Simulation summary

Fe2OF3 in Cmcm; PBE+U (remark: not the ground state; doubtful); density of states within about 0.4 eV of the Fermi energy 0.270 states/eV per atom; spin polarization ratio near the Fermi energy -100 %